Computed values

* cubic yttria (Ia-3, cubic), calcium–aluminum defect pair (Ca_Y–Al_Y), charge 0, spin 1/2, on the Y site with 6 O at a mean 2.28 Å and the Y site with 6 O at a mean 2.28 Å, about C1 symmetry, nucleus: Ca with 6 O at 2.33 to 2.55 Å, part of the defect, 2.37 Å from the atom with the most spin: HSE (remark: a lower, rearranged state exists; the isotropic part lacks core polarization) principal ⁴³Ca hyperfine value (smallest in size) 2.27 MHz, principal ⁴³Ca hyperfine value (middle in size) 2.70 MHz, principal ⁴³Ca hyperfine value (largest in size) 2.79 MHz
* α-aluminum oxide (R-3c, rhombohedral), calcium–calcium defect pair (Ca_Al–Ca_Al), charge -1, spin 1/2, about C1 symmetry, nucleus: Ca with 6 O at 2.08 to 2.34 Å, part of the defect, 2.12 Å from the atom with the most spin: HSE (remark: the isotropic part lacks core polarization) principal ⁴³Ca hyperfine value (smallest in size) -8.83 MHz, principal ⁴³Ca hyperfine value (middle in size) -8.86 MHz, principal ⁴³Ca hyperfine value (largest in size) -21.3 MHz
* rutile tin dioxide (P4_2/mnm, tetragonal), calcium-on-tin substitution (Ca_Sn), charge -1, spin 1/2, about Cs symmetry, nucleus: Ca with 6 O at 2.19 to 2.37 Å, part of the defect, 2.37 Å from the atom with the most spin: HSE (remark: the isotropic part lacks core polarization) principal ⁴³Ca hyperfine value (smallest in size) 2.21 MHz, principal ⁴³Ca hyperfine value (middle in size) 2.49 MHz, principal ⁴³Ca hyperfine value (largest in size) 2.59 MHz
* β-Ga2O3 (C2/m), Ca on Ga's site next to Ge on Ga's site, charge +1, spin 1/2, on the Ga site with 4 O at a mean 1.84 Å and the Ga site with 6 O at a mean 2.00 Å, about C1 symmetry, nucleus: Ca with 6 O at 2.18 to 2.31 Å, part of the defect, 2.31 Å from the atom with the most spin: HSE (remark: the isotropic part lacks core polarization) principal ⁴³Ca hyperfine value (smallest in size) 1.53 MHz, principal ⁴³Ca hyperfine value (middle in size) 2.61 MHz, principal ⁴³Ca hyperfine value (largest in size) 2.67 MHz